Computed values

the gas-phase reaction Ir(tfac)3 → Ir(tfac)2 + tfac, tfac: trifluoroacetylacetonato / ωB97M-V//PBE0-D3(BJ) (remark: not checked against measurements) / enthalpy of bond dissociation at 298 K: 323.7 kJ/mol / ΔG_rxn at 298 K and 1 bar: 256 kJ/mol / ΔG_rxn at 500 K and 1 bar: 208 kJ/mol / ΔG_rxn at 700 K and 1 bar: 160 kJ/mol